DFT results

Crystal  Space group  Functional  Root-mean-square displacement of Fe along one axis at 298 K by r2SCAN+U [Å]  Mean frequency of Fe's vibrations by r2SCAN+U [cm⁻¹]
iron oxide (Fe₈O₉)  P1̄, No. 2  harmonic phonons (r²SCAN+U, with PBEsol+U's Born charges)  0.075  206